Calculated properties

Compound, Space group, Case, Functional, Remark, Average DOS within approximately ±0.4 eV of the Fermi level [states/eV per atom]
ordered AuIn0.5Al1.5, P-4m2, "Mg replacing In, 1 in every 4 substituted", LDA, -, 0.304
Hf2CN, R3m, "neutral antisite N on the C sublattice, periodic cell with 28 atoms", optB88-vdW, -, 0.328
1T-ZrTe2, -, -, PBEsol, doubtful, 0.310
LaNi3Zn2, Cmcm, -, vdW-DF3-opt2, -, 0.730